compound & space group & case & theory & result \\
\hline
Co1 Na2 O7 P2 & C2/c & element: Na & r²SCAN & average binding energy of the Na atoms 4.06 eV atom⁻¹; average voltage for complete sodium deintercalation 4.06 V; volume expansion on Na insertion, relative to the empty host 17.7 %; decomposition energy after full sodium extraction (negative if stable) 61 meV/atom; theoretical specific energy as a cathode material for sodium batteries 781 Wh/kg \\
Na8Sr3MgNi4F24 & P1 & - & r²SCAN & average binding energy of the Na atoms 4.95 eV atom⁻¹; volume expansion on Na insertion, relative to the empty host 14.0 %; average voltage for complete sodium deintercalation 4.95 V; decomposition energy after full sodium extraction (negative if stable) 52 meV/atom; hull distance of the fully Na-depleted structure 52 meV/atom \\